Simulation summary

PBE+rVV10L predicts that rock-salt scandium nitride [Fm-3m, no. 225] has an average DOS within approximately ±0.4 eV of the Fermi level of 0.036 states/eV per atom.

GGA-PBEsol predicts that PbSi5 [P3m1, no. 156] has an average DOS within approximately ±0.4 eV of the Fermi level of 0.152 states/eV per atom.

SCAN predicts that Hf5N5O2 [C2/m] has an average DOS within approximately ±0.4 eV of the Fermi level of 0.096 states/eV per atom.

GGA-PBEsol gives Co2NiSi6 [P-3m1] an average DOS within approximately ±0.4 eV of the Fermi level of 0.256 states/eV per atom.

r²SCAN gives Sb substituting for Si (site 4 of 4) in Ta3NbSi4C8 [P3m1] (25% Sb) an average DOS within approximately ±0.4 eV of the Fermi level of 0.248 states/eV per atom.

SCAN predicts that the neutral point defect Hf(Ta) in HfTaC2 [P4/mmm, no. 123] (32 atoms per supercell) has an average DOS within approximately ±0.4 eV of the Fermi level of 0.209 states/eV per atom.

r2SCAN+rVV10 predicts that NiB [Cmcm] has an average DOS within approximately ±0.4 eV of the Fermi level of 0.287 states/eV per atom.

r²SCAN predicts that the point defect Re(W) in CoWP [Pnma, no. 62] (substituted fraction x = 1/8) has an average DOS within approximately ±0.4 eV of the Fermi level of 0.564 states/eV per atom.

r²SCAN predicts that a neutral H interstitial in Hf6C5 [C2/m] (33-atom cell) has an average DOS within approximately ±0.4 eV of the Fermi level of 0.224 states/eV per atom.

rSCAN predicts that Sn substituting for Zr (site 3 of 3) in HfZr7N8 [I4/mmm] (7.14% Sn) has an average DOS within approximately ±0.4 eV of the Fermi level of 0.334 states/eV per atom.

GFN1-xTB (tight binding) gives a neutral Mo vacancy in MoNbS2Se2 [P-6m2] (24-atom cell) an average DOS within approximately ±0.4 eV of the Fermi level of 0.866 states/eV per atom.

r²SCAN predicts that TaNbW2S2O6 [Cm, no. 8] has an average DOS within approximately ±0.4 eV of the Fermi level of 0.347 states/eV per atom.

revTPSS gives Ba2CaPbNb4O12 [I4/mmm] an average DOS within approximately ±0.4 eV of the Fermi level of 0.260 states/eV per atom.

PBEsol+D3(BJ) gives Pb substituting for Sb in SbI4 [Imma] (1 in 6) an average DOS within approximately ±0.4 eV of the Fermi level of 0.647 states/eV per atom.

r²SCAN gives the (100) PtNiGe2 surface [Pmn2_1, no. 31] (3.6 Å slab) an average DOS within approximately ±0.4 eV of the Fermi level of 0.483 states/eV per atom.

rSCAN gives the point defect Cl(C) (next to 1 Nb and 5 Ta) in Ta3NbC4 [Cmmm, no. 65] (substituted fraction x = 1/16) an average DOS within approximately ±0.4 eV of the Fermi level of 0.336 states/eV per atom.

r²SCAN gives the neutral point defect V(Sr) in Sr2Sc2CAs2 [P-6m2, no. 187] (28 atoms per supercell) an average DOS within approximately ±0.4 eV of the Fermi level of 0.316 states/eV per atom.

r2SCAN+D3(BJ) gives TaMoS2Se2 [P-6m2, no. 187] (remark: doubtful) an average DOS within approximately ±0.4 eV of the Fermi level of 0.372 states/eV per atom.

GGA-PBE predicts that the point defect Cd(Mg) (11-fold site) in Mg3Au [P6_3/mmc, no. 194] (doped at 1 in 24, biaxially strained by -0.8% in the (0001) plane) has an average DOS within approximately ±0.4 eV of the Fermi level of 0.299 states/eV per atom.

LDA (VWN) predicts that Sc8CuAg3Al4 [Pm-3m, no. 221] has an average DOS within approximately ±0.4 eV of the Fermi level of 0.842 states/eV per atom.

GGA-PBE predicts that IrRuO4 [Cmmm] has an average DOS within approximately ±0.4 eV of the Fermi level of 0.525 states/eV per atom, a highest Gamma-point phonon wavenumber of the calculated cell of 684.4 1/cm, a directionally averaged bare plasma frequency of 3.294 eV, a ⟨ρλ⟩ (orientational average) of 14.46 10⁻¹⁶ Ω m² and a formation energy referenced to the P42/mnm phases of RuO2 and IrO2 of -11.81 meV atom⁻¹.

r²SCAN gives silver [Fm-3m, no. 225] an average DOS within approximately ±0.4 eV of the Fermi level of 0.279 states/eV per atom.

GGA-PBEsol gives Al substituting for In in Na3AgIn2 [Fd-3m] (1 in 8) (remark: doubtful) an average DOS within approximately ±0.4 eV of the Fermi level of 0.337 states/eV per atom.

LDA predicts that the point defect Pb(As) in Pd5CdAs [P4/mmm, no. 123] (substituted fraction x = 1/4) (remark: doubtful) has an average DOS within approximately ±0.4 eV of the Fermi level of 0.408 states/eV per atom.